According to SevenNet-l3i5 (machine-learned potential), CaCd4Se4Te [Cm] (remark: doubtful: the cell and its end members may not have kept one structure) has a ΔE_mix vs. I4/m Ca5Se4Te and I4/m Cd5Se4Te of 2.891 meV atom⁻¹.